Simulation summary

formula; symmetry; case; method; remark; formation energy [eV atom⁻¹]; expt.
WZrSe4; P3m1; -; PET-MAD-S 1.6 (machine-learned potential); doubtful: it includes the strain energy of another functional's geometry; -0.9; -
cesium silver sulfide (CsAg₃S₂); C2/m; -; PET-OMat-S (machine-learned potential); -; -0.4; -
AgCu₂Al intermetallic; R3̄m; -; PET-OMat-S (machine-learned potential); -; -0.1; -
tantalum niobium nitride (TaNb₆N₇); P6̄m2; -; DFT (PBE); -; -1.2; -
lanthanum bismuth iron oxide (LaBiFe₂O₆); R3; -; revTPSS; doubtful: it includes the strain energy of another functional's geometry; -1.8; -
Hf3CN2; Cmmm; -; PET-OMat-S (machine-learned potential); -; -1.6; -
manganese iron boride (Mn₄Fe₂B); Fd3̄m; -; DFT (PBE); -; 0.1; -
GeTiO₄; F4̄3m; -; r2SCAN meta-GGA; doubtful: it includes the strain energy of another functional's geometry; -2.4; -
indium gallium aluminum nitride (In₂Ga₃AlN₆); P3m1; -; SevenNet-0+D3(BJ) (machine-learned potential); -; -0.5; -
lanthanum telluride (LaTe); P6₃mc; -; DFT (PBEsol); doubtful: it relaxed to a cell whose proportions differ from the given one's by over 8%; -0.9; LaTe (Fm-3m): formation enthalpy = -279.2 kJ/mol (298 K, Knudsen effusion mass spectrometry)
hafnium titanium oxide (Hf₃TiO₈); Amm2; -; SevenNet-l3i5 (machine-learned potential); -; -3.3; -
strontium lead titanium oxide (SrPbTi₂O₆); P4mm; -; DFT (PBEsol); -; -2.8; -
Hf2NiCu; Amm2; -; WC; -; -0.3; -
tungsten molybdenum nitride (W₃Mo₅N₈); P3̄m1; -; PET-OMAD-S (machine-learned potential); doubtful: the cells may differ in a second way, such as a distortion that only some of them made, so their differences needn't come from the stated change; -0.5; -
hafnium zirconium chloride (HfZrCl₈); P2; -; DFT (PBE); doubtful: it includes the strain energy of another functional's geometry; -1.9; -
La₃Pt₂ intermetallic; R3̄; -; r2SCAN meta-GGA; -; -1.1; -
Si₅C₇; Amm2; -; rev-vdW-DF2; -; 0.8; -
AuAg₇InBi intermetallic; Pm; -; MACE-MPA-0 (machine-learned potential); -; 0.0; -
AgCd2AlTe4; Amm2; -; DFT (PBEsol); -; -0.3; -
gallium aluminum phosphide (GaAlP₂); P3m1; -; r2SCAN meta-GGA; -; -0.6; -
Rb₂Ni₃Ge₅O₁₄; P1̄; -; PBE+U; -; -1.9; -
iron cobalt boride (FeCoB₂); I4̄m2; -; DFT (PBEsol); doubtful: it includes the strain energy of another functional's geometry; -0.4; -
HfTi2O6; P-3m1; -; r2SCAN meta-GGA; doubtful: it includes the strain energy of another functional's geometry; -3.3; -
La₂MoSbSe₂; P4̄m2; -; DFT (PBE); -; -0.9; -
scandium lead zirconium oxide (Sc₂PbZrO₆); Pmn2₁; -; DFT-LDA; doubtful: it includes the strain energy of another functional's geometry; -3.3; -
WReS₂Te₂; P6̄m2; -; DFT (PBE); doubtful: it includes the strain energy of another functional's geometry; -0.1; -
lead titanium hafnium sulfide (PbTi₂HfS₆); P4/mmm; -; PET-OMAD-S (machine-learned potential); -; -0.8; -
AlBSb2; C2/m; -; DFT-LDA; -; 0.3; -
cadmium hafnium zirconium oxide (Cd₂HfZrO₆); P4/mmm; -; MACE-MPA-0 (machine-learned potential); -; -2.3; -
aluminum tin oxide (Al₂SnO₅); Pnma; -; MACE-MPA-0+D3(BJ) (machine-learned potential); -; -2.6; -
Au₄Al₅Ga₃ intermetallic; P4̄2m; P-42m order with 42% unlike pairs; optB88-vdW; doubtful: it includes the strain energy of another functional's geometry; -0.4; -
hafnium vanadium telluride (HfVTe₄); -; 2D slab; PET-OMat-S (machine-learned potential); -; -0.5; -